Simulation summary

PbSi5Ge6 (P3m1), +1% uniaxial strain along [0001] | AM05 | volume: 23.1 Å³ per atom
CuBiSe2 (Pmmn), +2.4% biaxial strain in the (010) plane | PBE+D3(BJ) | density of states within about 0.2 eV of the Fermi level: 0.269 states/eV per atom | energy relative to the unstrained cell: 6.663 meV/atom
WMoO6 (Pmm2) | PBE (remark: doubtful: the gap is so narrow that the bands may be inverted) | hole mass (harmonic mean over directions): 1.665 m_e
6H-SiC (P6_3mc, #186), initialized in form 2 of P63mc | LDA | energy relative to the P63mc (form 1) structure: -0.30 meV/atom
TaTi2CoSi4 (Pmmm) | PET-OMat-S (machine-learned potential) | volume: 14.2 Å³ per atom
GeSn2N4 (P2_1/m, #11) | r2SCAN+D3(BJ) | volume: 15.1 Å³ per atom
Hf3Zr3Al2N2 (Amm2, #38) | PBE | computed band gap: 0.00 eV
RhAgCd2 (Fm-3m, #225), fixed AuAgCd2 cell | LDA | lowest optical phonon at the zone centre (negative if imaginary): 104.9 cm⁻¹